Computed values

Within r²SCAN+rVV10, PtSnO (space group P-1) is found to have a ρ of 12.08 g/cm^3, a decomposition energy ΔEd (compound minus competing phases) of 69 meV per atom, an E_coh of 5.29 eV atom⁻¹ and a N(EF) of 0.17 per eV per atom. Within r²SCAN+U, Zn2Ti2O5 (space group C2/m) is found to have a calculated direct band gap of 0.74 eV. the (01-14) V3Mn2C4 surface (space group P-3m1) was studied in r²SCAN, where its γ_surf equals 1.6 J m-2. Within r²SCAN+rVV10, La3ScAs4 (space group R-3m) is found to have a ρ of 5.85 g/cm^3, a decomposition energy ΔEd (compound minus competing phases) of 44 meV per atom, an E_coh of 5.38 eV atom⁻¹ and a N(EF) of 0.07 per eV per atom.